Computed values

1. HgPbS2 in P4/mmm, tetragonal: BEEF-vdW formation energy -0.3 eV atom⁻¹